- InSe in P63/mmc, no. 194, input structure: wurtzite (B4): r2SCAN+D3(BJ) DOS within ~0.2 eV of EF 0.479 states/eV per atom, mean Fermi velocity ⟨vF⟩ 6.224 10⁵ m/s, c11 37.74 GPa, c12 55.18 GPa, c13 26.40 GPa, c33 113.2 GPa
- ReMgPb2O6 in Fm-3m, no. 225: PBEsol DOS within ~0.2 eV of EF 0.366 states/eV per atom
- Mn4TaTi in F-43m, no. 216: PBEsol+SOC DOS within ~0.2 eV of EF 1.341 states/eV per atom, maximum local spin moment 0.794 μ_B, magnitude of the largest atomic orbital magnetic moment 0.006 μ_B
- In2AlN2P in P3m1, no. 156, shear strain of +1.12% between the [11-20] and [1-100] directions: HSE06 DOS within ~0.2 eV of EF 0.061 states/eV per atom
- Zn8In in I4/mmm: r²SCAN (remark: doubtful) DOS within ~0.2 eV of EF 0.287 states/eV per atom
- Pd3S in Cmcm, no. 63, uniaxially strained by -3% along [100]: r²SCAN DOS within ~0.2 eV of EF 0.331 states/eV per atom, elastic strain energy 6.866 meV per atom, uniaxial stress (+ tensile, − compressive) -4.973 GPa
- RhCo3Ir2 in Pmm2, no. 25: PBEsol DOS within ~0.2 eV of EF 1.312 states/eV per atom, DOS spin polarization near EF -16.80 %, maximum local spin moment 1.583 μ_B
- ZrNbSTe3 in P3m1, no. 156: LDA DOS within ~0.2 eV of EF 0.688 states/eV per atom
- FePt6Cu in P4/mmm: r2SCAN+SOC DOS within ~0.2 eV of EF 0.769 states/eV per atom, maximum local spin moment 3.464 μ_B, magnitude of the largest atomic orbital magnetic moment 0.050 μ_B
- NiNb in Pmma, no. 51, uniaxially strained by +1.2% along [001]: r²SCAN DOS within ~0.2 eV of EF 1.045 states/eV per atom, mean Fermi velocity ⟨vF⟩ 3.073 10⁵ m/s, elastic strain energy 0.875 meV per atom, uniaxial stress (+ tensile, − compressive) 2.109 GPa
- Mo2VSe2Te4 in P3m1, no. 156, at the lattice parameters of HfMo2Se2Te4: SCAN+rVV10 DOS within ~0.2 eV of EF 0.283 states/eV per atom, DOS spin polarization near EF 32.73 %, maximum local spin moment 1.539 μ_B
- Ni3In in P63/mmc, -2.4% uniaxial strain along [0001], other dimensions held: HSEsol DOS within ~0.2 eV of EF 0.378 states/eV per atom, DOS spin polarization near EF -26.87 %, maximum local spin moment 0.609 μ_B
- Ti3Ru in Fm-3m, at 10 GPa: r2SCAN+SOC DOS within ~0.2 eV of EF 0.751 states/eV per atom, maximum local spin moment 1.217 μ_B, magnitude of the largest atomic orbital magnetic moment 0.020 μ_B
- TiGe in P4/mmm, no. 123: HSE06 DOS within ~0.2 eV of EF 0.394 states/eV per atom, mean Fermi velocity ⟨vF⟩ 5.092 10⁵ m/s
- Nb2WV2 in R-3m, no. 166: LAK DOS within ~0.2 eV of EF 1.242 states/eV per atom
- InAgS2 in P3m1, no. 156: WC (remark: doubtful: the average over energy may be far from the value at the Fermi level itself, and can even change the other way) DOS within ~0.2 eV of EF 0.183 states/eV per atom
- AlW in I41/amd, no. 141: BEEF-vdW DOS within ~0.2 eV of EF 0.453 states/eV per atom
- Sn5C4O in Immm, no. 71, -3% equibiaxial strain in (001): HSE06 DOS within ~0.2 eV of EF 0.115 states/eV per atom, elastic strain energy 26.92 meV per atom, mean in-plane stress (negative in compression) -10.81 GPa
- Al4Cu3Rh in P4/mmm, no. 123: LDA DOS within ~0.2 eV of EF 0.348 states/eV per atom
- Rh8Ge in I4/mmm, no. 139, -3% equibiaxial strain in (110): r2SCAN+rVV10 DOS within ~0.2 eV of EF 1.324 states/eV per atom
- AgInSb in I4mm: rev-vdW-DF2 DOS within ~0.2 eV of EF 0.465 states/eV per atom, mean Fermi velocity ⟨vF⟩ 8.181 10⁵ m/s
- Mo2Cr4W in R-3m, no. 166: LAK DOS within ~0.2 eV of EF 0.554 states/eV per atom
- NiPtCoFe in P2/m, no. 10: LDA DOS within ~0.2 eV of EF 0.983 states/eV per atom, mean Fermi velocity ⟨vF⟩ 3.082 10⁵ m/s, DOS spin polarization near EF -49.04 %, maximum local spin moment 2.773 μ_B
- infinite-layer CuSrO2 in P4/mmm, no. 123, uniaxially strained by -0.75% along [001]: HSE06 DOS within ~0.2 eV of EF 0.140 states/eV per atom, elastic strain energy 0.382 meV per atom, uniaxial stress (+ tensile, − compressive) -1.283 GPa
- CdSe in Fm-3m: WC DOS within ~0.2 eV of EF 0.333 states/eV per atom, mean Fermi velocity ⟨vF⟩ 4.080 10⁵ m/s
- CoRhMo2 in P4/mmm, no. 123: WC DOS within ~0.2 eV of EF 0.582 states/eV per atom, mean Fermi velocity ⟨vF⟩ 5.733 10⁵ m/s
- Hf2Ti2MoIr3 in I-4m2: PBEsol (remark: doubtful: the average over energy may be far from the value at the Fermi level itself, and can even change the other way) DOS within ~0.2 eV of EF 0.492 states/eV per atom
- V4C2InSn in P-6m2, no. 187: SCAN (remark: doubtful: the average over energy may be far from the value at the Fermi level itself, and can even change the other way) DOS within ~0.2 eV of EF 0.728 states/eV per atom
- Sn2NiPd2Au in P3m1, no. 156: HSE06 DOS within ~0.2 eV of EF 0.243 states/eV per atom, shear modulus (VRH average) 27.12 GPa, isotropic Young's modulus in the Voigt–Reuss–Hill (VRH) scheme 76.60 GPa, c11 204.8 GPa, c12 144.3 GPa, c13 99.26 GPa
- SnLa4Mg3 in R-3m, no. 166: SCAN DOS within ~0.2 eV of EF 0.962 states/eV per atom
- CsCl-type ZnY: PBEsol DOS within ~0.2 eV of EF 1.141 states/eV per atom, mean Fermi velocity ⟨vF⟩ 2.914 10⁵ m/s
- WC-type RuB, uniaxially strained by +1.6% along [11-20]: PBEsol DOS within ~0.2 eV of EF 0.285 states/eV per atom, mean Fermi velocity ⟨vF⟩ 6.475 10⁵ m/s, elastic strain energy 3.591 meV per atom, uniaxial stress (+ tensile, − compressive) 7.124 GPa